DFT results

| Compound | Symmetry | Method | Result |
|---|---|---|---|
| CaZn2GaAl | Imm2, #44 | r2SCAN | wavelength of the reflectance dip 420 nm; reflectivity at the dip 51 % |
| La2Ag2O2SeS | P4mm, #99 | r2SCAN shifted to the HSE06 gap | long-wavelength limit of the optical refractive index n_∞ 2.51; high-frequency dielectric constant 6.30; refractive index at a wavelength of 589 nm 2.71; optical anisotropy Δn in the long-wavelength limit 0.015; Δn at 589 nm 0.014; absorption threshold for vertical transitions at α = 1 μm⁻¹ 2.29 eV |